First-principles data

According to r²SCAN, MoGd2O6 (I4_1/acd) has a shear modulus of 49.2 GPa, a Young's modulus of 130 GPa, a Poisson ratio of 0.32, a density of 7.00 g/cm³, a hydrostatic bulk modulus of 119 GPa and a universal anisotropy index of 0.41.